{"compound": "ThAl2", "space_group": "P6/mmm", "method": "r2SCAN meta-GGA", "density [g/cm³]": 6.75, "cohesive energy [eV/atom]": 4.88, "states at Fermi level [per eV per atom]": 0.15, "experiment": "density 6.84 g/cm³ (AlB2 type, powder, experimental density)"}
{"compound": "KBaVO4", "space_group": "Pnma", "method": "r2SCAN+rVV10", "density [g/cm³]": 4.15, "energy above competing phases [meV/atom]": -28, "cohesive energy [eV/atom]": 5.69}
{"compound": "half-Heusler LiInGe", "space_group": "F-43m", "system": "NM calculation", "method": "r2SCAN+rVV10", "density [g/cm³]": 5.18, "cohesive energy [eV/atom]": 3.10, "states at Fermi level [per eV per atom]": 0.001}
{"compound": "InAlSe3", "space_group": "P61", "method": "r2SCAN meta-GGA", "density [g/cm³]": 4.61, "energy above competing phases [meV/atom]": -16, "cohesive energy [eV/atom]": 3.58}
{"compound": "TaAuBe", "space_group": "Cmcm", "method": "r2SCAN meta-GGA", "density [g/cm³]": 15.19, "energy above competing phases [meV/atom]": -34, "cohesive energy [eV/atom]": 5.33, "states at Fermi level [per eV per atom]": 0.29}
{"compound": "MgAl2Ge2", "space_group": "P-3m1", "method": "r2SCAN meta-GGA", "density [g/cm³]": 3.77, "energy above competing phases [meV/atom]": -31, "states at Fermi level [per eV per atom]": 0.09}
{"compound": "Fe2TeO6 (iron(III) tellurate)", "space_group": "P42/mnm", "method": "r2SCAN meta-GGA", "density [g/cm³]": 5.75, "energy above competing phases [meV/atom]": -74, "cohesive energy [eV/atom]": 4.61}
{"compound": "Mn3Fe4", "space_group": "I4/mmm", "method": "r2SCAN meta-GGA", "density [g/cm³]": 7.29, "energy above competing phases [meV/atom]": 62, "cohesive energy [eV/atom]": 3.99, "states at Fermi level [per eV per atom]": 0.75}
{"compound": "Na6ZnZr3Si2O8(PO4)4", "space_group": "P1", "method": "r2SCAN+rVV10", "density [g/cm³]": 3.36, "energy above competing phases [meV/atom]": 43, "cohesive energy [eV/atom]": 5.76}
{"compound": "Ni7SnP2", "space_group": "I4/mmm", "method": "r2SCAN meta-GGA", "density [g/cm³]": 8.17, "energy above competing phases [meV/atom]": 6, "cohesive energy [eV/atom]": 4.67, "states at Fermi level [per eV per atom]": 0.58}
{"compound": "delafossite silver indium oxide", "method": "r2SCAN meta-GGA", "density [g/cm³]": 7.17, "energy above competing phases [meV/atom]": -31, "cohesive energy [eV/atom]": 3.97}
{"compound": "Y6UO12", "space_group": "R-3", "method": "r2SCAN meta-GGA", "density [g/cm³]": 5.98, "energy above competing phases [meV/atom]": -24, "cohesive energy [eV/atom]": 7.22}